First-principles data

1. BaS (P63/mmc): PET-OMAD-S (machine-learned potential) Hill-averaged shear modulus GH 21.03 GPa, Hill-averaged Young's modulus 54.03 GPa, second-order elastic constant C11 62.33 GPa, second-order elastic constant C12 34.27 GPa, second-order elastic constant C13 21.92 GPa, second-order elastic constant C33 97.62 GPa
2. tetragonal Zr5Mn3 (P4/mmm): PET-OMat-S (machine-learned potential) Hill-averaged shear modulus GH 20.38 GPa, Hill-averaged Young's modulus 57.34 GPa, second-order elastic constant C11 205.7 GPa, second-order elastic constant C12 61.39 GPa, second-order elastic constant C13 66.43 GPa, second-order elastic constant C33 137.4 GPa
3. triclinic AgAuGa2Te8 (P-1): PET-MAD-S 1.6 (machine-learned potential) Hill-averaged shear modulus GH 16.82 GPa, Hill-averaged Young's modulus 43.60 GPa, Poisson's ratio (Voigt–Reuss–Hill average) 0.296, longitudinal wave speed cL in a polycrystal 2.812 km s⁻¹, aggregate shear-wave velocity VS 1.514 km s⁻¹, Debye temperature from elastic wave velocities 166.5 K
4. orthorhombic Pd4NiCuSn2 (Pmmm): MACE-MPA-0 (machine-learned potential) Hill-averaged shear modulus GH 51.11 GPa, Hill-averaged Young's modulus 136.0 GPa, Poisson's ratio (Voigt–Reuss–Hill average) 0.330, longitudinal wave speed cL in a polycrystal 4.407 km s⁻¹, aggregate shear-wave velocity VS 2.218 km s⁻¹, Debye temperature from elastic wave velocities 295.8 K
5. hexagonal SrOs2O6 (P6_3/mcm): r2SCAN meta-GGA Hill-averaged shear modulus GH 32.15 GPa, Hill-averaged Young's modulus 87.45 GPa, second-order elastic constant C11 201.6 GPa, second-order elastic constant C12 142.5 GPa, second-order elastic constant C13 63.05 GPa, second-order elastic constant C33 103.6 GPa
6. cubic LiYbRhSb (F-43m): SevenNet-0 (machine-learned potential) Hill-averaged shear modulus GH 30.02 GPa, Hill-averaged Young's modulus 80.70 GPa, second-order elastic constant C11 108.7 GPa, second-order elastic constant C12 75.20 GPa, second-order elastic constant C44 44.35 GPa, Poisson's ratio (Voigt–Reuss–Hill average) 0.344
7. Ti5TaRu6 (Cmmm): PET-OMat-S (machine-learned potential) Hill-averaged shear modulus GH 106.6 GPa, Hill-averaged Young's modulus 273.8 GPa, Poisson's ratio (Voigt–Reuss–Hill average) 0.284, longitudinal wave speed cL in a polycrystal 6.081 km s⁻¹, aggregate shear-wave velocity VS 3.340 km s⁻¹, Debye temperature from elastic wave velocities 450.8 K
8. monoclinic Ta4Pd3Au (Pm): MACE-MPA-0 (machine-learned potential) Hill-averaged shear modulus GH 26.46 GPa, Hill-averaged Young's modulus 75.76 GPa, Poisson's ratio (Voigt–Reuss–Hill average) 0.431, longitudinal wave speed cL in a polycrystal 3.801 km s⁻¹, aggregate shear-wave velocity VS 1.319 km s⁻¹, Debye temperature from elastic wave velocities 173.9 K